First-principles data

crystal	symmetry	method	remark	excess enthalpy over a mechanical mixture of R3m Hg2SSe and R3m Cd2SSe [meV per atom]
monoclinic HgCd5S3Se3	No. 8	HSE06	doubtful: it includes the strain energy of another functional's geometry	3.793
monoclinic Hg5CdS3Se3	No. 8	HSE06	doubtful: it includes the strain energy of another functional's geometry	4.901